Simulation summary

Formula & Space group & System & Functional & γ$_{surf}$ [J/m2] \\
\hline
trigonal LiCuClBr(11-20) & P3m1 & 9.7 Å film & r2SCAN meta-GGA & 0.12 \\
C40 NbSi2 & P6222 & (0001) surface, 11.0 Å film & GGA-PBE & 2.29 \\